Calculated properties

Within hybrid DFT (HSE06), W3Mo5 [P4mm] is found to have a calculated band gap of 0.00 eV.

Within PBEsol+D3, GaAl2As3 [P3m1, No. 156] (ε_biax = +2.4% in the (11-20) plane, all other strains zero) is found to have an energy relative to the unstrained cell of 14.02 meV/atom and a mean in-plane stress, positive in tension of 3.898 GPa.

Within M06, ordered Mg0.5Zn0.5Se [I-42d, No. 122] is found to have a calculated band gap of 3.74 eV.

Ge6SiC [P3m1, No. 156] was studied in DFT (r2SCAN), where its lowest optical phonon at the zone centre (negative if imaginary) equals 56.43 cm⁻¹.

MoTeS4 [P2/m, No. 10] was studied in hybrid DFT (HSE06) (remark: doubtful: it includes the strain energy of another functional's geometry), where its energy of mixing from TeS2 and MoS2 in the R-3m structure equals -28.41 meV/atom.

Within hybrid DFT (HSE06), ordered In0.5Ga0.5Se [P21/m, No. 11] is found to have a volume of 32.1 Å³ per atom.

Within PBEsol+D3(BJ), Sn2TeSe6 [P-31m] is found to have a volume of 24.2 Å³ per atom.

Within DFT-PBEsol, PbBiO2Br [I4mm, No. 107] is found to have a lowest optical phonon at the zone centre (negative if imaginary) of 70.92 cm⁻¹, a mean lattice thermal conductivity at 300 K of 4.116 W/(m K), a lattice thermal conductivity across the c axis at 300 K of 5.671 W/(m K), a lattice thermal conductivity along the c axis at 300 K of 1.007 W/(m K) and a mean lattice thermal conductivity at 300 K with a single isotope of each element of 4.130 W/(m K).

NaSr2AsO [P4/mmm, No. 123] was studied in DFT (r2SCAN), where its calculated band gap equals 0.90 eV.

Within PET-OMat-S (machine-learned potential), Ti3NbRu [R3m, No. 160] is found to have a volume of 16.3 Å³ per atom.

Rh2Zr3Cd [Fmmm] was studied in DFT (r2SCAN), where its density of states within about 0.2 eV of the Fermi level equals 0.827 states/eV per atom.

YAu2Ge2 [I4/mmm, No. 139] (with the lattice vectors of YPd2Ge2) was studied in PET-OMAD-S (machine-learned potential), where its lowest optical phonon at the zone centre (negative if imaginary) equals -33.44 cm⁻¹.